Computed values

PBEsol predicts that the (110) surface of BN (F-43m) (5.1 Å film) has an ionization potential (IP) of 6.52 eV.